Simulation summary

Crystal & Symmetry & Theory & Reflectivity (450 nm) [%] & Reflectivity (550 nm) [%] & Reflectivity (633 nm) [%] & Reflectivity (650 nm) [%] \\
\hline
Ca$_{2}$NiCu$_{3}$Ge$_{4}$ & P-4m2, #115 & r²SCAN & 37 & 57 & 68 & 69 \\
SrAu$_{8}$Bi$_{3}$ & R3m, #160 & r²SCAN & 58 & 57 & 62 & 63 \\